Q: What does DFT (r2SCAN) give for a Zn atom (bonded to 4 O; 3.37 Å from the defect) at an O vacancy with two H 3.4 and 5.8 Å away (charge +2; as one H on metal and a hydroxyl; the missing O was bonded to 2 Ga and 1 Zn; the metals nearest to the vacant site are Ga at 1.7 Å, Ga at 2.0 Å, Zn at 2.2 Å, Ga at 3.3 Å and Zn at 3.4 Å) in amorphous GaZnO_x (Ga/Zn = 2/1) (remark: not checked against measurements; a learned potential made the glass; includes a lasting rearrangement of the glass; without the cell's charged background, about 0.2 eV higher per unit of positive charge; with the core hole its sign may differ)?
A: The initial-state Zn 1s core-level binding energy shift relative to the Zn average in the defect-free film is 0.38 eV and the initial-state zinc 1s core-electron binding energy minus that of the same atom without the defect is -0.08 eV.

Task: estimate the HSE06 ΔSCF on r2SCAN+rVV10 geometries result for an F atom (bonded to 2 Hf of the surface; F-surface Hf 2.04 to 2.53 Å) of the adsorbed product of the step WF5* → WF4* + F* (earlier: WF6 dissociates at its bond to F) on clean m-HfO2(-111) (areal coverage of 0.76 per square nanometer) (remark: its lab check passed, but had no case like this; the product may have lower forms).
Answer: F 1s core ionization energy (relative to the vacuum level of the surface with no adsorbate, calibrated using one experimental peak) 689.18 eV